diffusion Monte Carlo on cohesion (with LDA's fixed nodes, against r²SCAN) gives Br₃Cs₂O₂Rb₅ (I4/mmm) a DMC correction to the cohesive energy of 0.08 eV/atom.

DFT-r2SCAN predicts that β-gallia (C2/m) has a ρ of 5.93 g/cm3, an energy relative to the most stable decomposition products of -335 meV atom⁻¹ and an atomization energy per atom of 4.93 eV/atom. Measurements on it find a density of 5.88 g/cm³ (beta) and a cohesive energy of 4.94 eV per atom (heats of formation).